Calculated properties

Crystal & Symmetry & Functional & ν_H & Polycrystalline longitudinal elastic wave velocity v_l [km s⁻¹] & v_t (polycrystal) [km s⁻¹] & Θ_D (elastic) [K] \\
\hline
YCuO₃ & No. 221 & GGA-PBEsol & 0.308 & 7.093 & 3.733 & 568.9 \\